According to r2SCAN+U, monoclinic LuCrO₂ (lutetium chromium oxide) (P2/c, No. 13) has a conduction-band effective mass along c of 0.21 mₑ, an electron effective mass along b of 0.43 mₑ and an electron effective mass perpendicular to the bc plane of 8.2 mₑ. At the r2SCAN level, rhombohedral Na₃TlF₆ (sodium thallium fluoride) (R3̄, No. 148) shows an electron effective mass in the ab plane of 0.93 mₑ and a conduction-band effective mass along c of 0.73 mₑ. At the r2SCAN level, GeTe2F12 (Pnnm) shows an electron effective mass along b of 0.93 mₑ, a conduction-band effective mass along c of 1.1 mₑ and an electron effective mass along the a axis of 1.5 mₑ. According to r2SCAN, monoclinic CuMoO₃F₂ (P2₁/m, No. 11) has an electron effective mass along the a axis of 9.9 mₑ and an electron effective mass along b of 12 mₑ. According to r2SCAN, monoclinic TlCaO₂Cl (P2₁/m, No. 11) has a m_e* at 14° from the ab-plane normal of 0.55 mₑ, an electron effective mass along b of 0.72 mₑ and an effective electron mass at 14° to the a direction of 0.75 mₑ. At the r2SCAN+U level, monoclinic CsVHP₃O₁₀ (C2/c, No. 15) shows an electron effective mass along b of 34 mₑ and a conduction-band effective mass along c of 42 mₑ. According to r2SCAN, Bi4TaO8Cl (P4/mmm) has an electron effective mass in the ab plane of 0.30 mₑ and a conduction-band effective mass along c of 0.41 mₑ. According to r2SCAN, rhombohedral HgMnS₂ (mercury manganese sulfide) (R3̄m, No. 166) has an electron effective mass in the ab plane of 0.52 mₑ and a conduction-band effective mass along c of 21 mₑ. At the r2SCAN+rVV10 level, trigonal Cs₂NdGdS₄ (cesium neodymium gadolinium sulfide) (P3̄m1, No. 164) shows an electron effective mass in the ab plane of 0.51 mₑ and a conduction-band effective mass along c of 0.88 mₑ. According to r2SCAN+rVV10, trigonal Rb₂HfAs₂S₆ (P3̄, No. 147) has an electron effective mass in the ab plane of 2.8 mₑ and a conduction-band effective mass along c of 1.9 mₑ. According to r2SCAN+rVV10, hexagonal Zn₂In₂S₅ (zinc indium sulfide) (P6₃mc, No. 186) has an electron effective mass in the ab plane of 0.20 mₑ and a conduction-band effective mass along c of 0.18 mₑ. According to r2SCAN+U, monoclinic Ca₂CoPoO₆ (P2₁/c, No. 14) has an electron effective mass along b of 0.64 mₑ, a m_e* at 6° from the ab-plane normal of 0.78 mₑ and an effective electron mass at 6° to the a direction of 0.88 mₑ.